Calculated properties

r²SCAN gives Bi2RuNiZr2 (No. 122) an electron mass (in the ab plane) of 0.61 m_e and an electron mass (along c) of 1.2 m_e. r²SCAN gives RhMo5V6 (No. 71) a field gradient Vzz (Rh) of 1.17 ×10²¹ V/m² and a field gradient's asymmetry (Rh) of 0.07. r²SCAN predicts that Ni3V3Ta6C2 (No. 44) has an energy of formation of -0.44 eV per atom. r2SCAN+rVV10 gives SrRbCl3 (No. 62) a distance to the next valence band of 0.00 eV. r2SCAN+rVV10 shifted to the HSE06 gap gives AgN2Br (No. 38) an onset of direct absorption at 1 per μm of 3.32 eV, a theoretical onset above band gap of 0.01 eV, an onset of direct absorption at 10 per μm of 3.55 eV, a direct absorption at 589 nm of 0.00 per μm and an efficiency of an ideal solar cell 0.5 μm thick by direct absorption of 2.1 %. r²SCAN gives Ni2SbTe (No. 187) a colour CIELAB (L*) of 81, a colour CIELAB (a*) of -2, a colour CIELAB (b*) of 20 and a colour CIELAB (C*) of 20. r²SCAN predicts that Ni3CdN (Pm-3m) has a states at the Fermi level per eV per atom of its element (Ni 3d) of 0.62, a states at the Fermi level per eV per atom of its element (Cd 4d) of 0.005 and a states at the Fermi level per eV per atom of its element (N 2p) of 0.43. r²SCAN gives SnAg4Pd (No. 12) a plasma frequency of 6.19 eV, a rms Fermi velocity of 9.18 ×10⁵ m/s, a resistivity times mean free path of 12.3 ×10⁻¹⁶ Ω m², a lowest plasma frequency of 5.97 eV, a highest plasma frequency of 6.37 eV and a resistivity times mean free path along best axis of 11.9 ×10⁻¹⁶ Ω m². r²SCAN gives Ag3La4 (No. 139) a mean Bader basin volume (La) of 30.5 Å³ and a mean Bader basin volume (Ag) of 28.6 Å³. r2SCAN+rVV10 predicts that C20H17NO (No. 2) has an electrons per atom (filled shells, C 2p) of 2.8, a band centre from the valence band top (filled shells, C 2p) of -4.42 eV, an electrons per atom (filled shells, H 1s) of 0.7, a band centre from the valence band top (filled shells, H 1s) of -5.13 eV, an electrons per atom (filled shells, O 2p) of 4.6 and a band centre from the valence band top (filled shells, O 2p) of -2.96 eV. r²SCAN predicts that AlZn2AuBa (No. 107) has a colour CIELAB (L*) of 87, a colour CIELAB (a*) of 0.00, a colour CIELAB (b*) of 5 and a colour CIELAB (C*) of 5. r2SCAN + spin-orbit coupling gives NaInW2O8 (P2/c) a valence spin splitting of 0.00 meV, a valence spin splitting coefficient α of 0.00 eV Å, a conduction spin splitting of 0.00 meV and a conduction spin splitting coefficient α of 0.00 eV Å.